Computed values

Calculations on cubic Ru₇Al (Fm3̄m) with SCAN (remark: doubtful: it includes the strain energy of another functional's geometry) yield a formation energy per atom of 0.02 eV per atom.
With rev-vdW-DF2, we obtain for tetragonal BaAuGe₃ (I4mm) a N(E) within ~0.2 eV of EF of 0.274 states/eV per atom.
With LDA (VWN), we obtain for tetragonal CrMoNi₈ (P4/m) (remark: doubtful: it includes the strain energy of another functional's geometry) a ΔH_mix relative to CrNi₄ (I4/m) and MoNi₄ (I4/m) of 5.477 meV atom⁻¹.
Calculations on MgScB4 (Pmmm) (1 + 1 superlattice) with DFT (PBEsol) yield an atomic volume of 9.6 Å3/atom.